amorphous SiO2 with 4.1 OH per nm², etch step (*O)2SiF2 + CF4(g) → (*O)SiF3 + *OCF3 (CF4 breaking the Si-O back bond; once the site has reacted with 1 HF), at the Si that starts bonded to F at 1.57, F at 1.58, O at 1.60 and O at 1.61 Å, whose 1.61 Å bond breaks, 1.45 nm² cell; rev-vdW-DF2//r2SCAN+rVV10 (remark: not checked against measurements; one patch of a glass that a learned potential made; one site of one small amorphous model; the surface is metastable, as it has a lower form); adsorption energy ΔE_ads of the unreacted species (more negative = more strongly bound): -0.23 eV; reaction energy from separated reactants to product: -0.36 eV; ΔE_r for the best of the sites examined (separated reactants to product): -0.51 eV
Si(111), with one H on each top Si atom, etch step (*Si)3SiH + HCl(g) → (*Si)2SiHCl + *SiH (HCl breaking the Si-Si back bond), 1.15 nm² cell; ωB97M-V//r2SCAN+rVV10 with a CCSD(T) cluster correction (remark: not checked against measurements); adsorption energy E_ads prior to reaction, with negative values for exothermic adsorption: -0.12 eV; reaction energy from the separated reactants to the product: 0.06 eV